Calculated properties

Th₂PON (#156) was studied in a calculation of effective masses (r²SCAN on HSE06's structure, without spin-orbit coupling), where its average hole effective mass equals 1.29 mₑ, its electron effective mass for density of states calculations equals 1.09 mₑ, its electron effective mass in the lightest direction equals 1.13 mₑ, its electron effective mass in the heaviest direction equals 1.26 mₑ, its energy separation to the next conduction band at the CBM equals 1.47 eV and its r²SCAN hole DOS mass mdh equals 2.89 mₑ.

Within DFT-r2SCAN, Cr₂AlB₂ (#65) is found to have an E_form of -0.39 eV per atom.

Within r²SCAN+rVV10, harmonic, RbNbCl₆ (#148) (element: Rb) is found to have a lowest optical phonon frequency ω_opt(Γ) in r2SCAN (< 0 if imaginary) of 51 cm-1, a highest Γ-point phonon frequency without LO-TO splitting (r2SCAN) of 368 cm-1, a softest cell-doubling zone-boundary phonon in r2SCAN (imaginary frequencies given as negative) of 33 cm-1, a phonon ω_min (r2SCAN, negative if imaginary, else 0) of 0 cm-1, an ω_max (r2SCAN) of 383 cm-1 and a r2SCAN phonon frequency averaged over all modes of 161 cm-1.

YCuSe₂ (#156) was studied in DFT-HSE06, where its theoretical Eg equals 2.10 eV.

BaI₄ (#8) was studied in at 0 K, r²SCAN+rVV10, where its max. clamped EO coefficient rij equals 14.91 pm/V, its max. n³r^S equals 348.2 pm/V and its constant-strain n³r normalised by the permittivity along the field for the most favourable direction equals 17.96 pm/V.

ZnSnS₂ (#62) was studied in DFT-HSE06, where its theoretical Eg equals 2.23 eV.

Ca₂ThS₃ (#164) was studied in DFT-PBEsol, where its volume per atom equals 22.2 Å3/atom.

Within r²SCAN+U+rVV10, averaged at 300 K, CsVBr3 (P63/mmc) is found to have an average hole effective mass of 7.96 mₑ.